revTPSS gives ordered Sr0.5Ca0.5MoO4 [I-4] (remark: doubtful: it includes the strain energy of another functional's geometry) an energy relative to the composition-weighted average of CaMoO4 and SrMoO4 in their I41/a forms of 7.265 meV atom⁻¹.